{"compound": "Cu2 Hf1 Rh4 Si1", "space_group": "P4/mmm, tetragonal", "method": "DFT-HSE06", "remark": "without LO-TO splitting", "maximum zone-center phonon frequency (no LO-TO splitting) [cm⁻¹]": 285}